DFT results

crystal, symmetry, case, theory, remark, result
quartz (silicon(IV) oxide), No. 154, "nearest-neighbor Al_Si–K_i pair, charge 0, atom: K with 8 O at 2.38 to 3.01 Å, 1 Al at 2.94 Å and 1 Si at 2.97 Å, part of the defect", r2SCAN, -, ground-state partial charge on potassium from Bader analysis 0.83 e
K atom inserted into amorphous HfAl2O5, -, "in the +1 charge state, mean over the most stable site of each cell", r2SCAN, a learned potential made the glass, net atomic charge of K from Bader analysis 0.81 e; total spin moment M_tot 0.0 Bohr magnetons